HfO2, slab cut parallel to the (100) plane, about 9 Å thick, with zirconium in place of the outermost hafnium; DFT-PBEsol; E_vac − E_CBM: 2.06 eV
AsBeNa(11-20) in P63/mmc, t_film = 9.6 Å; DFT-r2SCAN; E_vac − E_CBM: 2.82 eV
IK(001) in Fm-3m, t_film = 17.5 Å; SCAN; E_vac − E_CBM: 1.27 eV; vs measured: IK (Fm-3m): electron affinity = 1.1 eV
chalcopyrite AgAlTe2(110), t_film = 8.8 Å; PBEsol+D3(BJ); E_vac − E_CBM: 3.83 eV
BrO2PbSb(100) in I4mm, t_film = 7.9 Å; HSE06@PBE; E_vac − E_CBM: 3.35 eV
LaO3Y, slab cut parallel to the (010) plane, around 8 Å in thickness, indices relative to the ordered structure's axes, outermost La exchanged for Lu; DFT-PBEsol; E_vac − E_CBM: 1.98 eV
wurtzite AlP(11-20) in P63mc, t_film = 9.7 Å; PBE+D3; E_vac − E_CBM: 3.79 eV
ilmenite-type LiNbO3(10-11) in R-3, t_film = 8.7 Å; HSE06@PBE; E_vac − E_CBM: 2.99 eV; vs measured: LiNbO3 (R3c): electron affinity = 1.5 eV
ordered In0.5Ga0.5P(11-20) in P3m1, t_film = 6.0 Å; LAK; E_vac − E_CBM: 4.30 eV
Sb2STe2 in R3m, sheet, 2 layers; DFT (LDA) (remark: doubtful); E_vac − E_CBM: 5.66 eV
Bi2Sb2SeTe5 in Pm, sheet, 1 layer; vdW-DF-cx (remark: doubtful); E_vac − E_CBM: 4.49 eV
zinc-blende CdTe(110), t_film = 11.4 Å; rSCAN; E_vac − E_CBM: 3.82 eV; vs measured: CdTe (zinc blende, F-43m): electron affinity = 4.28 eV (300 K)
ordered Cd0.8Zn0.2Te(100) in Imm2, t_film = 4.6 Å; DFT-PBE; E_vac − E_CBM: 3.41 eV
As2Se3 in C2/m, free-standing 2D crystal, 1 layer thick; DFT (LDA); E_vac − E_CBM: 4.67 eV
wurtzite BeSe(11-20), t_film = 14.6 Å; DFT (LDA); E_vac − E_CBM: 3.18 eV
S4SnZr in P2/m, free-standing 2D crystal, 2L; r²SCANh; E_vac − E_CBM: 6.21 eV